We ran PBEsol ΔSCF on r²SCAN geometries on an O atom (bonded to 3 Zr at 2.09 to 2.11 Å; 2.8 Å from the defect's centre; 4.7 Å into the monoclinic ZrO2(010) from the electrode's outer plane) at interstitial O (4.3 Å into the monoclinic ZrO2(010) from the electrode's outer plane) in a stack of monoclinic ZrO2(010) sandwiched between TiN(001) electrodes with an excess of 5.5 O atoms/nm² (remark: atoms' shifts narrowly missed their lab check; one small model of the interface; includes a wider rearrangement of the stack) and found that its O 1s binding energy shift with respect to the same atom without the defect is -0.40 eV, its initial-state O 1s binding energy shift relative to the same atom in the defect-free structure is -0.41 eV and its final-state component of the O 1s CLS vs. the same atom in the defect-free cell is 0.01 eV.
When a Zn atom (bonded to 4 O; 2.48 Å from the defect) at interstitial H (charge +1; as a hydroxyl; nearest metals Ga at 2.4 Å, Zn at 2.5 Å, Ga at 3.1 Å, Ga at 3.2 Å and Ga at 3.3 Å) in amorphous indium gallium zinc oxide with an atomic ratio of In:Ga:Zn = 1:4:1 is calculated with r2SCAN (remark: such values missed their lab check; a learned potential made the glass; includes a lasting rearrangement of the glass), the ⁶⁷Zn quadrupolar coupling constant C_Q is -20.4 MHz and the electric field gradient asymmetry parameter is 0.24.
We ran harmonic transition-state theory on rev-vdW-DF2 on AlI3* dissociation to AlI2* and I* on the Al/Sc-terminated Al3Sc(111) surface at a preadsorbed N(CH3)2 coverage of 4.3 nm⁻² (1.16 nm² surface supercell) (remark: this method missed its lab check on clean surfaces' barriers; the layer rearranges into a higher form than its reference, and a lower one may exist; any barrier to entering the layer is left out; may be too fast, as any rise to the separated fragments isn't counted) and found that its log10(sr) at 300 °C, with sr the reactive sticking coefficient without blocking by the layer is -3.7.
When rhenium substituting for aluminum (ReAl) in α-Al2O3 (R-3c, No. 167) (lowest-energy configuration for each charge state) is calculated with DD-r²SCAN (remark: not checked against measurements), the (+1/0) thermodynamic transition level above the valence band edge is 5.84 eV, the d(ET − EV)/dp, +1/0 level is 4 meV/GPa and the pressure derivative of the (+1/0) level depth below the conduction-band minimum is 46 meV/GPa.
We ran RPBE//r²SCAN+rVV10 on the reaction Hf(Me2amd)3* + F* → Hf vacancy + HfF(Me2amd)3(g) (Me2amd = N,N'-dimethylacetamidinate) at a top Hf atom (originally bonded to 6 F) on HfF4(-111) slab (surface unit cell of 1.78 nm²) (remark: not checked against measurements; a state may be metastable) and found that its desorption energy (E_des) of the etch product is -0.34 eV.
We ran rev-vdW-DF2 on dissociation of adsorbed CH2NC into adsorbed CH2 and CN on Si/Ti-terminated C54-TiSi2(131) (axis setting a < b < c) (remark: this method missed its lab check) and found that its activation energy from the adsorbed reactant is 0.99 eV.
We ran optB88-vdW//rev-vdW-DF2 on the splitting of surface-bound AlCl3 into adsorbed AlCl2 and one chlorine adatom on the aluminum-terminated (110) face of Al3Ta precovered with 17.9 tantalum atoms per square nanometer (1.4 nm² surface supercell) (remark: the same calculation in rev-vdW-DF2 missed its lab check on clean surfaces' barriers; no saddle, as the path falls straight to the products; a reactant or product has no intact minimum; further bonds break past the saddle) and found that its barrier along the proposed path, relative to the gas-phase reactant is -4.39 eV.
We ran r2SCAN on amorphous Ti47N33O20 with one added Pt atom (relaxation started from the biggest holes in the network, averaged over sites) (remark: a learned potential made the glass) and found that its Bader charge of Pt at the saddle point of the lowest-barrier hop is -0.96 e, its atomic volume of Pt from Bader analysis, saddle point of the easiest hop is 24.8 Å3, its magnetic moment of Pt at the easiest hop's saddle is 0 μB and its first-neighbor distance of Pt at the saddle of the hop with the lowest activation energy is 2.27 Å.
We ran r2SCAN on an O vacancy with added H and OH near the interface of GeO2 on Ge(001) (0.4 Å from interface 1 on the amorphous GeO2 side) (remark: one site in one model; shallow levels aren't counted; a lower structure may be missing) and found that its stable charge state throughout the Ge band gap is 0.00 e.
We ran LDA + Landauer transport on Co solute at the fcc Ir Σ7 (321)[-111] STGB (occupying Ir lattice sites, 1.21 solutes per nm²) (remark: the same calculation in r2SCAN missed its lab check on pure metals' clean boundaries; what a magnetic solute adds depends strongly on the functional; may not be converged) and found that its spin-up specific resistance is 1.49 fΩ m² and its specific resistance of the spin-down channel is 1.46 fΩ m².
When the reaction Si-O + HBr → Si-Br + H-O of one molecule with one Si-O bond in amorphous SiO2 of ordinary density, built by bond switching (at one 1.62 Å bond picked for a low transition state, with the attacked Si bonded to 4 O, and the leaving O to 2 Si at an angle of 122° to the bond) is calculated with rev-vdW-DF2 on r²SCAN+rVV10 geometries (remark: not checked against measurements; the glass is a bond-switching model), the initial-state energy (molecule next to the bond) referenced to the free gas and the bare glass is 0.29 eV.
When the sodium–titanium complex (NaMg–TiMg) in MgO (lowest-energy configuration for each charge state) is calculated with HSE06 (remark: the supercell may bias an open shell's anisotropy; not checked against measurements), the P_min (q = 0), lowest principal value of the elastic dipole tensor Pij (P > 0 for expansion) is 5.1 eV, the median of the three elastic dipole tensor eigenvalues for the defect with charge 0 (positive when the crystal tends to expand) is 6.4 eV and the largest eigenvalue of the defect force-dipole tensor at charge 0 (positive when the defect expands the lattice) is 7.2 eV.
When the etch step Cl(g) → Cl (on its neighbour Si), with none of the surface's bonds parted (the first reaction of Cl• near the Ge-Si back bond of (*Si)2(*SiCl)GeCl) on Si0.5Ge0.5(100)-(2×1), with one Cl on each dimer atom (near the site: one Si atom starts bonded to Si at 2.35, Ge at 2.38, Ge at 2.40, Ge at 2.40 Å, 1.22 nm² cell) is calculated with r²SCAN+rVV10 (remark: its electronic state is in doubt; one random arrangement of the alloy), the equilibrium length of the newly formed Si-Cl bond in the optimized product structure is 2.14 Å.
When Os on Ti's site in rutile TiO2 (P42/mnm) (net spin 2 μB at charge 0 and 1 μB at charge -1) is calculated with HISS (remark: depends on the cell's size; such barriers missed their lab check, and real ones can be far lower), the Marcus barrier height for electron trapping at the defect with charge 0 is 0.00 eV.
When the reaction cyclo[C(O)CCH2CHCHCCHCH]* → cyclo[C(O)CCHCHCHCCHCH]* + H* on Rh(100) is calculated with optB88-vdW//rev-vdW-DF2 (remark: not checked against measurements), the reaction energy relative to isolated adsorbed species, without coadsorbate interactions is 0.01 eV.
We ran HSE06 ΔSCF on an As atom (bonded to 1 Si at 2.34 Å, 1 Ga at 2.53 Å and 1 In at 2.72 Å; bonded to the added Si; 0.6 Å into the In0.5Ga0.5As from the interface) at a Ga dangling bond (backed by three As) with Si in place of the Ga (charge +2; 1.4 Å into the In0.5Ga0.5As from the interface) in a stack of Al2O3 on In0.5Ga0.5As(110) (remark: atoms' shifts narrowly missed their lab check; one small model of the interface; the alloy is an ordered stand-in) and found that its As 3d binding energy shift with respect to the same atom without the defect is 1.13 eV.
We ran rev-vdW-DF2 on the reaction Co(iPr-dad)2* → Co(iPr-dad)* + iPr-dad* on Si-terminated CoSi2(111) precovered with 6.1 H per nm² (1.49 nm² cell, iPr-dad: 1,4-diisopropyl-1,4-diazabutadiene) (remark: a structure isn't fully relaxed) and found that its dTS(Co-N), breaking bond is 2.49 Å, its abs(ν_imag) at the TS, rigid slab is 67 cm^-1, its net Bader charge of the adsorbate at the transition state is 0.10 e and its zero-point energy correction to the forward activation energy is -0.02 eV.
We ran RPBE//rev-vdW-DF2 on the reaction Ru(cymene)(chd)* → Ru(cyclo[C(CH(CH3)2)CHCHC(CH2)CHCH])(chd)* + H* on Ru(0001) precovered with 7.5 O per nm² (1.59 nm² cell, chd: 1,3-cyclohexadiene, cymene: p-cymene) (remark: it binds differently on the clean surface) and found that its transition-state energy relative to that on the clean surface, both referenced to the gas phase is 0.06 eV.
We ran r²SCAN+rVV10 on the ligand transfer F* + TiCl4 → Cl* + TiFCl3, which hands Cl to a top Cd atom (originally bonded to 7 F) on CdF2(111) slab (surface unit cell of 1.50 nm²) (remark: this method missed its lab check on barriers; a higher saddle may lie on the way; a more strongly bound state lies off this path) and found that its maximum energy climb along the path through desorption, from any state to a later one is 1.22 eV.
When F on O's site in amorphous In-Ga-Zn oxide (In:Ga:Zn = 3:1:2) (at an O site originally bonded to Ga at 1.95 Å, In at 2.08 Å, In at 2.19 Å, In at 2.27 Å) is calculated with DD-PBE0 (remark: a learned potential made the glass; not checked against measurements; one site in one model), the Fermi level, counted upwards from the conduction band minimum, at which the ion takes two electrons and parts into a neutral O vacancy and a distant ion (charge +1) is -0.33 eV.
We ran r2SCAN on the silicon–vacancy complex (SiAl–VN) in AlN (charge -1, Cs symmetry, local vibrational mode: the highest of 2, mostly of atoms other than the defect's Si, in a phonon gap) (remark: its lab check passed, but had no case like this) and found that its harmonic vibrational wavenumber is 602 cm^-1, its harmonic frequency with the defect's ²⁸Si replaced by ³⁰Si is 601 cm^-1 and its harmonic wavenumber after ¹⁴N → ¹⁵N isotope substitution at an N site 1.86 Å from the defect Si atom is 598 cm^-1.
When Br on S's site in stibnite Sb2S3 (Pnma) (on the 4c site with 3 Sb neighbours at a mean 2.75 Å) is calculated with HSE06 (remark: this method missed its lab check), the highest thermodynamically stable charge state is 1 e and the lowest stable charge state is -1 e.
When the band of the C-H stretch of CH bonded to three Si (one mode per cell) at the reacting site after the step AsH3(g) → AsH2* + H* (at the two atoms of one dimer (bare Si and bare C)) on clean Si(001)-2×1 (2.4 nm² cell) is calculated with PBEsol (remark: the product may have lower forms), the ω_harm is 2953 cm^-1.
When the fluorine–vacancy complex (FO–VGe) in α-quartz GeO2 (charge 0, spin 1/2, about C1 symmetry, nucleus: O with 2 Ge at 1.74 to 1.75 Å, 2.88 Å from the atom with the most spin) is calculated with HSE06, the p-projected spin magnetization within the atom's PAW sphere is 0.011 electrons.